Crystal & System & Theory & Remark & Net Bader charge on the adsorbate [e] & Work function change on adsorption [eV] & Highest harmonic wavenumber of the adsorbate [cm-1] \\
\hline
Si2H6 adsorbed on Ir(111) precovered with 2.5 Me-amd per nm² & 1.61 nm² cell, Me-amd: N,N'-dimethylacetamidinate & rev-vdW-DF2 & it may split as it lands & -0.01 & 0.17 & 2166 \\
F adatom on Ru(0001) already carrying 13.8 O atoms/nm² & simulation cell of 1.02 nm² in the surface plane & rev-vdW-DF2 & - & -0.55 & 0.27 & 475 \\